We ran r²SCAN on Sc3Ti2Ge3 (scandium titanium germanide) (Pnma) and found that its mean energy of a set of vacancies is 1.74 eV.

We ran r²SCAN+rVV10 on the (11-20) surface of HgGeTe (P3m1) and found that its surface energy is 0.38 J/m².

We ran r²SCAN on AgAl31O48 (R3) and found that its shear modulus is 157 GPa and its Young's modulus is 390 GPa.

When Au4Ti11N8 (R-3m) is calculated with GGA-PBEsol, the shear modulus is 103 GPa and the Young's modulus is 268 GPa.